Computed values

| formula | system | theory | result |
|---|---|---|---|
| trifluoroacetylacetone (enol) adsorbed on bare W(110) | coverage 0.88 per nm², intact | r2SCAN+rVV10 | shortest bond from adsorbate F to surface W 2.58 Å; shortest bond from adsorbate C to surface W 2.18 Å; shortest bond from adsorbate O to surface W 2.00 Å; largest change in C-O bond length on adsorption 0.161 Å; largest change in C-C bond length on adsorption 0.120 Å; largest change in C-F bond length on adsorption 0.043 Å |
| MoF6 adsorbed on bare monoclinic WO3(001) | coverage 0.92 per nm², intact | r2SCAN+rVV10 | shortest bond from adsorbate F to surface W 2.40 Å; largest change in Mo-F bond length on adsorption 0.061 Å |